First-principles data

| Crystal | Space group | System | Functional | Remark | Substitution energy [eV] |
|---|---|---|---|---|---|
| chalcopyrite ZnSnP2 | I-42d | Ag substituting for Sn, 1 in 8 | PBEsol | doubtful | 2.11 |
| TaCrN | P31m | C substituting for N (site 2 of 2), 1 in 9 | BEEF-vdW | - | 0.62 |